B-Ta₂O₅ [C2/c], Moᵢ center by HSE06 (remark: a lower state may be missing; less sure for a partly filled d or f shell; an unsure finite-size correction; the host's gap is unsure; this method missed its lab check) → transition level above valence band (+6/+5) 1.82 eV, transition level below conduction band (+6/+5) 2.94 eV
an isolated pair of neutral Mg and Pt atoms, lowest electronic state found, relative to the separate atoms by scalar-relativistic LDA (remark: not checked against measurements) → interaction energy (0.25 Å apart) 8832.9 eV, interaction energy (0.3 Å apart) 5643.5 eV, interaction energy (0.35 Å apart) 3790.2 eV, interaction energy (0.4 Å apart) 2645.6 eV, interaction energy (0.45 Å apart) 1889.6 eV, interaction energy (0.5 Å apart) 1370.6 eV
free pair of neutral silicon and zirconium atoms, zero of energy at infinitely separated atoms, lowest electronic state obtained by scalar-relativistic r2SCAN (remark: not checked against measurements) → interaction energy (0.2 Å apart) 10367.8 eV, interaction energy (0.25 Å apart) 6365.9 eV, interaction energy (0.3 Å apart) 4147.5 eV, interaction energy (0.35 Å apart) 2855.5 eV, interaction energy (0.4 Å apart) 2057.2 eV, interaction energy (0.45 Å apart) 1514.2 eV
hydroxylated α-Al2O3(0001), with 15.3 bridging OH per nm², band of the bend of OH bonded to two Al and Hf (mixed with the bend of OH bonded to two Al; the highest in wavenumber of 3 such; one mode per cell) at the reacting site after the step O-H* + O-HfCl3* → (O)2HfCl2* + HCl (earlier: HfCl4 binds at O-H and loses Cl as HCl), 1.4 nm² cell by PBEsol (remark: not checked against measurements; the product may have lower forms) → infrared intensity (per cell, field normal to the surface) 130 km/mol
amorphous indium gallium zinc oxide with an atomic ratio of In:Ga:Zn = 3:1:2, O atom (bonded to 2 In and 1 Ga; 2.61 Å from the defect) at an O vacancy holding one H (charge +1; as H on metal; the missing O was bonded to 3 In and 1 Ga; nearest metals In at 2.0 Å, In at 2.2 Å, In at 2.3 Å, Ga at 2.8 Å and Zn at 3.2 Å) by LAK on r2SCAN geometries (remark: such values missed their lab check; a learned potential made the glass) → quadrupole coupling C_Q of ¹⁷O 4.39 MHz
short-circuited Al/PbTiO₃/Al heterostructure (tetragonal P4mm film, all layers (001)-oriented), 17 cation planes thick, ending in PbO, fcc Al strained to fit the film, abrupt single-domain model, planes counted from the interface that the polarization points away from by r2SCAN+rVV10 (remark: not checked against measurements) → density of states at the Fermi level in cation plane 7 2.6e-06 per eV per cation, density of states at the Fermi level in cation plane 8 2.6e-06 per eV per cation, density of states at the Fermi level in cation plane 9 3.7e-07 per eV per cation, density of states at the Fermi level in cation plane 10 7.9e-06 per eV per cation, density of states at the Fermi level in cation plane 11 3.8e-06 per eV per cation, density of states at the Fermi level in cation plane 12 0.00013 per eV per cation
MoH2Cp2 adsorbed on Si-terminated hexagonal MoSi2(10-11) by r2SCAN+rVV10//rev-vdW-DF2 (remark: the same calculation in rev-vdW-DF2 missed its lab check) → adsorption energy (negative if bound) -1.33 eV, formation energy (against Mo(s), CH4(g) and H2(g)) 11.84 eV
elementary step H₂* → 2H* on Mo(110) with a Cl precoverage of 5.3 × 10¹⁴ atoms/cm², cell cross-section 1.12 nm^2 by rev-vdW-DF2 → H-H distance in the transition state (breaking bond) 1.10 Å, magnitude of the transition state's imaginary frequency (rigid slab) 816 cm-1, net Bader charge on the adsorbate in the transition state -0.35 e, zero-point correction to the forward barrier -0.08 eV
fcc Rh Σ9[11̄0](552)/(1̄1̄2) ATGB by r2SCAN + Landauer transport (remark: this method missed its lab check) → specific resistance 0.411 fΩ m², mean electron reflection probability (incident from the (552) grain) 48.1 %, mean electron reflection probability (incident from the (-1-12) grain) 48.9 %, Landauer conductance per area 1.181 ×10¹⁵ S/m²
Ir(EtCp)(cod) adsorbed on Ir(211), cod: 1,5-cyclooctadiene by detailed balance with unit sticking on r2SCAN+rVV10//rev-vdW-DF2 (remark: the same calculation in rev-vdW-DF2 missed its lab check on binding energies) → log10 of the desorption rate constant in s⁻¹ (200 °C) -34.9, log10 of the desorption rate constant in s⁻¹ (300 °C) -25.3, log10 of the desorption rate constant in s⁻¹ (400 °C) -18.5
Rh₃Se₈ [R3̄], r2SCAN-relaxed structure by LAK + Boltzmann transport with a constant mean free path (remark: not checked against measurements) → transverse orbital magnetoresistance Δρ/ρ (averaged over three axes, with field times mean free path at 100 T nm) 0.60 %, transverse orbital magnetoresistance Δρ/ρ (averaged over three axes, with field times mean free path at 1000 T nm) 30 %, longitudinal orbital magnetoresistance Δρ/ρ (averaged over three axes, with field times mean free path at 100 T nm) 0.42 %, longitudinal orbital magnetoresistance Δρ/ρ (averaged over three axes, with field times mean free path at 1000 T nm) 12 %
RuCpEt(CO)2 adsorbed on Co(0001), with a full layer of H in fcc hollows, adsorbed without dissociation, 1.19/nm² by r2SCAN+rVV10 (remark: not checked against measurements) → adsorption energy (negative if bound) -0.69 eV
second transition state in the aqueous oxidation of the Si-Si bond of Si(SiH3)(NH2)(OH)-SiH3 (a cluster model of silicon with nitrogen) by HO2⁻, 3 further explicit waters, etchant at 1 mol/L, multistep oxidation; at this point: Si-O forms, Si-Si breaks, O-O breaks and H transfer by ωB97M-V/SMD//B3LYP-D4 → Si-Si Wiberg bond order (bond to the leaving group) 0.70, intrinsic atomic orbital charge on the central Si 1.22 e, intrinsic atomic orbital charge on the leaving Si 0.27 e
polar orthorhombic (Pca21) ZrO2 with Y on 12.5% of the cation sites and compensating vacancies on 3.12% of the O sites, with the dopants filling adjacent cation planes in turn, normal to the polar phase's c axis, stress-free, Zr28Y4O62 cell, single domain, axis 1 the long one and 3 along the polarization as counted from fluorite by r2SCAN+rVV10 (remark: not checked against measurements; the polar phase is strongly distorted; functionals disagree widely) → piezoelectric constant e33 0.82 C/m²
gas-phase dissociation SnMe2(NH2) → SnMe2 + NH2 by B2GP-PLYP-D3(BJ)//ωB97X-D3(BJ) (remark: not checked against measurements) → bond dissociation energy at 0 K 2.06 eV
gaseous c-C4F7, name: heptafluorocyclobutyl radical by r2SCAN-D4//ωB97X-D3(BJ) (remark: this method's mean absolute error is over its lab check's limit) → adiabatic electron affinity 2.96 eV
methylated amorphous SiO₂ with 2.8 Si-CH₃/nm² and 1.4 OH/nm² (model of SiOCH), reaction O-H* + Ru(tmm)(CO)3 → O-Ru(CO)3(tmm·H)* (Ru(tmm)(CO)3 = tricarbonyl(trimethylenemethane)ruthenium) at a full inhibitor layer of 1,3-dimethylimidazol-2-ylidene (bound by IMe + H* → C5H9N2*; 0.7 per nm²), simulation cell cross-section 1.45 nm² by HSE06-D3(BJ)//r2SCAN+rVV10 (remark: not checked against measurements; one patch of a glass that a learned potential made; the slab may have a lower form) → reaction energy (from the separated reactants to the adsorbed products) -0.40 eV
gaseous PbCl3, name: lead trichloride by ωB97X-D3(BJ) → Pb-Cl distance (center to ligand) 2.418 Å, smallest Cl-Pb-Cl angle 108 degrees, largest Cl-Pb-Cl angle 109 degrees
amorphous indium gallium zinc oxide with an atomic ratio of In:Ga:Zn = 5:1:6, Zn atom (bonded to 4 O; 3.64 Å from the defect) at an O vacancy (charge +2; the missing O was bonded to 2 In and 2 Zn; nearest metals In at 2.2 Å, Zn at 2.2 Å, Zn at 2.2 Å, In at 2.3 Å and Zn at 3.6 Å) by HSE06 on r2SCAN geometries (remark: such values missed their lab check; a learned potential made the glass; includes a lasting rearrangement of the glass) → quadrupole coupling C_Q of ⁶⁷Zn -13.8 MHz
the gas-phase dissociative ionization e⁻ + PdO → Pd⁺ + O + 2 e⁻ by r2SCAN-D4//ωB97X-D3(BJ) (remark: not checked against measurements; includes a large, rough spin-orbit shift) → thermochemical threshold energy at 0 K 11.29 eV
TiAl(110) (γ phase, Al termination) with Mg on one top-plane Al site, 4-atom cell indexing by rev-vdW-DF2 → height of Mg above the clean surface's top atoms 0.41 Å, displacement of Mg from the lattice site 0.41 Å, distance from Mg to the nearest Al 2.90 Å, distance from Mg to the nearest Ti 3.03 Å, Bader charge of Mg 1.11 e, largest displacement of a host atom 0.07 Å
aqueous association reaction GaCl₂(H₂O)₄⁺ + Cl⁻ = GaCl₃(H₂O)⁰ + 3 H₂O by ωB97M-V/C-PCM//B3LYP-D4 with no outer waters (remark: the same calculation in ωB97M-V/SMD missed its lab check) → log10 of the binding constant at 25 °C 5.8
free pair of neutral palladium and tungsten atoms, zero of energy at infinitely separated atoms, lowest electronic state obtained by scalar-relativistic PBE0 (remark: not checked against measurements; lacks spin-orbit coupling, which matters here) → interaction energy (1.1 Å apart) 144.4 eV, interaction energy (1.2 Å apart) 88.64 eV, interaction energy (1.3 Å apart) 54.33 eV, interaction energy (1.4 Å apart) 32.88 eV, interaction energy (1.5 Å apart) 19.61 eV, interaction energy (1.6 Å apart) 11.44 eV
Si3N4 [P63/m], β-Si3N4-type structure, in compression along [0001], other stresses relaxed by r²SCAN → true compressive stress (at 0.8% compressive strain) 4.34 GPa, true compressive stress (at 2% compressive strain) 11.2 GPa, true compressive stress (at 4% compressive strain) 23.7 GPa, true compressive stress (at 6% compressive strain) 37.3 GPa, true compressive stress (at 8% compressive strain) 52.6 GPa, true compressive stress (at 10% compressive strain) 69.3 GPa
HF adsorbate on dimerized Si₀.₅Ge₀.₅(100), 2×1 reconstruction, every dimer atom carrying exactly one Cl, adsorbed without dissociation, 0.82/nm² by r2SCAN+rVV10 (remark: one random arrangement of the alloy) → deformation energy of the surface 0.05 eV, deformation energy of the adsorbate 0.02 eV, interaction energy of the deformed adsorbate and surface -0.48 eV, nonlocal dispersion term of the adsorption energy -0.12 eV, zero-point energy change on adsorption 0.06 eV, highest harmonic wavenumber of the adsorbate 3533 cm-1
amorphous indium-zinc oxide (1:5 In:Zn), In atom (bonded to 5 O at 2.04 to 2.20 Å), defect-free quenched configuration #2 by LAK on r2SCAN geometries (remark: such values missed their lab check, which had only other elements; a learned potential made the glass) → quadrupole coupling C_Q of ¹¹⁵In -103 MHz
ZrO₂ (polar orthorhombic, No. 29) doped with La and Ta on 6.25% and 6.25% of the cation sites respectively, (001) layer strained biaxially by 0%, random alloy modelled by a single Zr₂₈La₂Ta₂O₆₄ SQS, no domain walls, long axis as 1 and polarization direction as 3, fluorite taken as the nonpolar reference by LDA (remark: not checked against measurements) → piezoelectric constant d33,f of a clamped film (along its normal) -5.71 pm/V
SiH₂ + CO⁺ product channel in the gas-phase dissociation of SiH₂(CO)⁺ by ωB97M-V//ωB97X-D3(BJ) (remark: not checked against measurements) → dissociation energy at 0 K 6.69 eV
Al interstitial in a-MgSiO₃, charge state q = +1, lowest-energy site per supercell, averaged over supercells by r²SCAN (remark: this method missed its lab check; a learned potential made the glass) → distance from Al to its nearest atom 1.73 Å
free pair of neutral fluorine and aluminum atoms, spin-polarized (unrestricted), lowest state found by scalar-relativistic r2SCAN → expectation value of S² (0.8 Å apart) 0.00, expectation value of S² (0.9 Å apart) 0.00, expectation value of S² (1 Å apart) 0.00, expectation value of S² (1.1 Å apart) 0.00, expectation value of S² (1.2 Å apart) 0.00, expectation value of S² (1.3 Å apart) 0.00
zircon-type HfSiO₄, V_{O} center, charge -1, spin 1/2, about Cs symmetry, nucleus: Si with 3 O at 1.69 Å, 2.91 Å from the atom with the most spin by PBEsol on HSE06 geometries (remark: this charge is never the stable one; the isotropic part lacks core polarization) → isotropic ²⁹Si hyperfine coupling a -40.2 MHz, axial ²⁹Si hyperfine coupling b (A∥ = a + 2b) -6.68 MHz
gaseous GeCl4(NMe3), name: tetrachloro(trimethylamine)germanium by ωB97M-V without VV10//ωB97X-D3(BJ) (remark: not checked against measurements) → mean static electronic polarizability 19.8 Å³